Simulation summary

- Ba2NiPtO6 (R-3m): r2SCAN+U formation energy -1.81 eV/atom